Computed values

Within DFT-PBEsol, YTaN2 (Pnma) (remark: without LO-TO splitting) is found to have a highest-frequency Γ mode without LO–TO splitting of 716 cm-1. Within DFT-PBEsol, Hf6AlAs2 (P-62m) (remark: without LO-TO splitting) is found to have a highest-frequency Γ mode without LO–TO splitting of 445 cm-1. CoPt2Ni (I4/mmm) was studied in EAM (force field) (remark: without LO-TO splitting), where its highest-frequency Γ mode without LO–TO splitting equals 245 cm-1. YAgSSe (R-3m) was studied in PET-MAD-S 1.6 (machine-learned potential) (remark: without LO-TO splitting), where its highest-frequency Γ mode without LO–TO splitting equals 295 cm-1. Within MACE-MPA-0 (machine-learned potential), Cs2CuAuCl6 (I4/mmm) (remark: without LO-TO splitting) is found to have a highest-frequency Γ mode without LO–TO splitting of 381 cm-1. CuInSn (R-3m) was studied in DFT-PBEsol (remark: without LO-TO splitting), where its highest-frequency Γ mode without LO–TO splitting equals 160 cm-1. V2CSn MAX phase was studied in PET-MAD-S 1.6 (machine-learned potential) (remark: without LO-TO splitting), where its highest-frequency Γ mode without LO–TO splitting equals 626 cm-1. Ba4SnP (P4/mmm) was studied in DFT-PBEsol (remark: without LO-TO splitting), where its highest-frequency Γ mode without LO–TO splitting equals 181 cm-1. Within PET-OMat-S (machine-learned potential), ScPdGa (P-62m) (remark: without LO-TO splitting) is found to have a highest-frequency Γ mode without LO–TO splitting of 232 cm-1. V5Pt4Ni (P4/mmm) was studied in DFT-PBEsol (remark: without LO-TO splitting), where its highest-frequency Γ mode without LO–TO splitting equals 313 cm-1. Mn3Ge2 (R-3m) was studied in DFT-PBEsol (remark: without LO-TO splitting), where its highest-frequency Γ mode without LO–TO splitting equals 342 cm-1. Within MACE-MPA-0 (machine-learned potential), Ba2Cu3O5 (Immm) (remark: without LO-TO splitting) is found to have a highest-frequency Γ mode without LO–TO splitting of 477 cm-1. Pt3Te8 (R-3) was studied in MACE-MPA-0 (machine-learned potential) (remark: without LO-TO splitting), where its highest-frequency Γ mode without LO–TO splitting equals 139 cm-1. ordered PdIn0.75Al0.25 (P4/mmm) was studied in DFT-PBEsol (remark: without LO-TO splitting), where its highest-frequency Γ mode without LO–TO splitting equals 276 cm-1. Zr6B2CS3 (C2/m) was studied in DFT-PBEsol (remark: without LO-TO splitting), where its highest-frequency Γ mode without LO–TO splitting equals 570 cm-1. CaTlSCl (R3m) was studied in optB88-vdW (remark: without LO-TO splitting), where its highest-frequency Γ mode without LO–TO splitting equals 257 cm-1. Within PET-OMAD-S (machine-learned potential), RhAuSn2 (P-3m1) (remark: without LO-TO splitting) is found to have a highest-frequency Γ mode without LO–TO splitting of 201 cm-1. SnHg3Se4 (Pmn21) was studied in DFT-PBEsol (remark: without LO-TO splitting), where its highest-frequency Γ mode without LO–TO splitting equals 172 cm-1. WMn2Ga (P4/mmm) was studied in DFT-PBEsol (remark: without LO-TO splitting), where its highest-frequency Γ mode without LO–TO splitting equals 284 cm-1. Within MACE-MPA-0 (machine-learned potential), Ti5Co7 (P-3m1) (remark: without LO-TO splitting) is found to have a highest-frequency Γ mode without LO–TO splitting of 346 cm-1. Ta4GaB (P4/mcc) was studied in PET-MAD-S 1.6 (machine-learned potential) (remark: without LO-TO splitting), where its highest-frequency Γ mode without LO–TO splitting equals 537 cm-1. SrMn2F6 (C2/m) was studied in CHGNet 0.3.0 (machine-learned potential) (remark: not the ground state; without LO-TO splitting), where its highest-frequency Γ mode without LO–TO splitting equals 370 cm-1. Within DFT-PBEsol, BaPd2Ag4 (I4/mmm) (remark: without LO-TO splitting) is found to have a highest-frequency Γ mode without LO–TO splitting of 190 cm-1. Within EAM (force field), Fe4Pt5Ni4 (I4/m) (remark: without LO-TO splitting) is found to have a highest-frequency Γ mode without LO–TO splitting of 273 cm-1. V8Ru (I4/mmm) was studied in DFT-PBEsol (remark: without LO-TO splitting), where its highest-frequency Γ mode without LO–TO splitting equals 312 cm-1. lanthanum dititanate (C2/m) was studied in MACE-MPA-0 (machine-learned potential) (remark: without LO-TO splitting), where its highest-frequency Γ mode without LO–TO splitting equals 785 cm-1. Zr4Mn (I4/m) was studied in DFT-PBEsol (remark: without LO-TO splitting), where its highest-frequency Γ mode without LO–TO splitting equals 215 cm-1. Nb2Sn3 (Cmce) was studied in DFT-PBEsol (remark: without LO-TO splitting), where its highest-frequency Γ mode without LO–TO splitting equals 263 cm-1. MgPb6S7 (C2/m) was studied in DFT-PBEsol (remark: without LO-TO splitting), where its highest-frequency Γ mode without LO–TO splitting equals 246 cm-1. CoCu2Al (C2/m) was studied in PET-OMat-S (machine-learned potential) (remark: without LO-TO splitting), where its highest-frequency Γ mode without LO–TO splitting equals 329 cm-1. Zn2Ge3O8 (C2/m) was studied in DFT-PBEsol (remark: without LO-TO splitting), where its highest-frequency Γ mode without LO–TO splitting equals 741 cm-1. Within MACE-MPA-0 (machine-learned potential), Co3Cu5 (R-3m) (remark: without LO-TO splitting) is found to have a highest-frequency Γ mode without LO–TO splitting of 244 cm-1.